Computed values

Crystal; Case; Method; Remark; Result
rutile (titanium dioxide); substitutional Os on the Ti site (Os_Ti), total magnetic moment 2 μB for q = 0 and 1 μB for q = -1; DD-r2SCAN; "the carrier changes its orbital on the way; depends on the cell's size; from an extrapolated curve; such barriers missed their lab check, and real ones can be far lower"; classical thermal barrier for electron capture from the 1D configuration-coordinate model, starting charge state 0 0.00 eV
diamond-cubic germanium; N-Al pair (N_Ge–Al_Ge), total magnetic moment 1 μB for q = -1 and 0 μB for q = -2; DD-r2SCAN; "one charge is never the lowest (negative U); the carrier changes its orbital on the way; such barriers missed their lab check, and real ones can be far lower"; "classical thermal barrier for electron capture from the 1D configuration-coordinate model, starting charge state -1 0.00 eV; electron capture barrier from Marcus theory (initial charge state -1) 0.01 eV; nonradiative hole capture barrier in the Marcus approximation, charge state -2 before capture 0.04 eV"
beta-silicon nitride; O-O pair (O_i–O_i), spin magnetic moments of 0 and 1 μB in charge states -2 and -3, respectively, metastable in charge state -2; DFT (r2SCAN); "a lower electronic state was found; one charge is never the lowest (negative U); the pair isn't bound at some charges; from an extrapolated curve; such barriers missed their lab check, and real ones can be far lower"; classical thermal barrier for electron capture from the 1D configuration-coordinate model, starting charge state -2 0.12 eV